compound	symmetry	case	method	mean transverse strain [%]
CoNi2InSb	P-6m2	-0.75% uniaxial strain along [1-100]	DFT-r2SCAN	0.269